Formula	Space group	Case	Method	Density of states within about 0.4 eV of the Fermi level [states/eV per atom]
Li3Ga2	R-3m	neutral Li-on-Ga antisite, 35-atom cell	DFT-PBEsol	0.215